Calculated properties

Li4AgCl5 (I4/mmm, no. 139) / GGA-PBEsol / hole mass (harmonic mean over directions): 0.564 m_e / shear modulus (Hill average): 17.49 GPa / Young's modulus (Hill average): 45.47 GPa / elastic constant C11: 62.81 GPa / elastic constant C12: 30.69 GPa
Sc4AlN5 (C2/m, no. 12) / GGA-PBE (remark: doubtful: the gap is so narrow that the bands may be inverted) / hole mass (harmonic mean over directions): 0.389 m_e
WMo2S3Se3 (Cm) / rev-vdW-DF2 / hole mass (harmonic mean over directions): 0.750 m_e
W2MoS4Se2 (Cm, no. 8), nanosheet, 1 monolayer / LDA / hole mass (harmonic mean over directions): 0.516 m_e
Sn2SSe3 (Cm, no. 8) / TPSS (remark: doubtful) / hole mass (harmonic mean over directions): 0.486 m_e
CdZnSiS4 (Imma, no. 74) / r²SCAN / hole mass (harmonic mean over directions): 1.121 m_e
SnBiSbTe4 (R3m, no. 160) / LAK / hole mass (harmonic mean over directions): 0.056 m_e
SnGe3Se4 (P21/m) / r²SCAN+rVV10 / hole mass (harmonic mean over directions): 0.153 m_e
Ba3CaF4Cl4 (I4mm, no. 107) / WC (remark: doubtful) / hole mass (harmonic mean over directions): 1.481 m_e
NaCl-type LiBr / GGA-PBEsol / hole mass (harmonic mean over directions): 1.086 m_e
InGaAlN3 (P2_1, no. 4) / revPBE+D3(BJ) / hole mass (harmonic mean over directions): 0.472 m_e
Hf2SSe3 (Pm), sheet, 1 layer / r²SCAN+D3(BJ) / hole mass (harmonic mean over directions): 0.207 m_e
2H-GaS / revPBE+D3(BJ) / hole mass (harmonic mean over directions): 0.490 m_e
Ge2As2O (Cmc2_1, no. 36) / PBE+D3 / hole mass (harmonic mean over directions): 0.331 m_e
Ga3SeS2 (C2/m, no. 12) / r²SCAN+rVV10 / hole mass (harmonic mean over directions): 0.404 m_e
Na4Ag2SbAs (Amm2) / LDA (remark: doubtful) / hole mass (harmonic mean over directions): 0.309 m_e / highest zone-centre vibration of the computed cell: 250.6 cm⁻¹
Al4As2PSb (Cm, no. 8) / GGA-PBE / hole mass (harmonic mean over directions): 0.234 m_e / shear modulus (Hill average): 37.81 GPa / Young's modulus (Hill average): 94.91 GPa / highest zone-centre vibration of the computed cell: 399.9 cm⁻¹ / energy of mixing from Al4As3Sb and Al4P3Sb in the Cm structure: 6.068 meV/atom
BiSc3Se2Te4 (Pm, no. 6) / GGA-PBE / hole mass (harmonic mean over directions): 0.368 m_e
LiSbS2 (P2_1/m, no. 11) / r²SCAN / hole mass (harmonic mean over directions): 0.148 m_e
ScGe2SbS5 (P3m1), sheet, 1 layer / r²SCAN / hole mass (harmonic mean over directions): 0.437 m_e
SrPbHfTiO6 (Pmm2, no. 25) / r²SCAN / hole mass (harmonic mean over directions): 0.557 m_e
AlIn2Ga9Se12 (P31m) / PBE+D3(BJ) / hole mass (harmonic mean over directions): 0.233 m_e / energy of mixing from InGa3Se4 and AlGa3Se4 in the P3m1 structure: -5.041 meV/atom
NaBiSSe (R3m, no. 160) / r²SCAN+D4 (remark: doubtful) / hole mass (harmonic mean over directions): 0.772 m_e
Ba4Si3GeO12 (P1, no. 1) / vdW-DF-cx / hole mass (harmonic mean over directions): 3.723 m_e
WSSe (P-3m1) / PBE+D3(BJ) / hole mass (harmonic mean over directions): 0.743 m_e
SnPtS4 (P2/m, no. 10) / LDA / hole mass (harmonic mean over directions): 0.458 m_e
Y3In2Al3N8 (Cm, no. 8) / GGA-PBEsol / hole mass (harmonic mean over directions): 0.657 m_e
Ge3Si3N8 (Imm2) / LDA / hole mass (harmonic mean over directions): 0.737 m_e
Mg2HfTiO6 (P4/mmm) / RPBE (remark: doubtful) / hole mass (harmonic mean over directions): 1.641 m_e
TaNbV2O10 (Pm) / GGA-PBE (remark: doubtful) / hole mass (harmonic mean over directions): 3.842 m_e
Na4SiGeO6 (Cm, no. 8) / GGA-PBE / hole mass (harmonic mean over directions): 3.965 m_e / shear modulus (Hill average): 30.90 GPa / Young's modulus (Hill average): 78.57 GPa / highest zone-centre vibration of the computed cell: 967.7 cm⁻¹ / energy of mixing from Na2SiO3 and Na2GeO3 in the Cmc21 structure: 3.13 meV/atom / Poisson's ratio (Hill average): 0.271
W2MoS5Te (Cm), sheet, 2 layers / PBE+D3(BJ) / hole mass (harmonic mean over directions): 1.354 m_e